formula; space group; case; functional; result
monoclinic SnPb3SeTe2S; C2; -; r²SCAN; hole mass (harmonic mean over directions) 0.138 m_e
monoclinic C5H8O3S2; P21/c; under 1 GPa pressure; rVV10; hole mass (harmonic mean over directions) 3.351 m_e
CdHg3Mg4S2Se6; Cm; +1% uniaxial strain along [010]; r²SCAN; "hole mass (harmonic mean over directions) 0.284 m_e; energy relative to the unstrained cell 0.351 meV/atom; uniaxial stress, positive in tension 0.440 GPa"
rhombohedral AlGaP2; R3m; -; optB88-vdW; hole mass (harmonic mean over directions) 0.267 m_e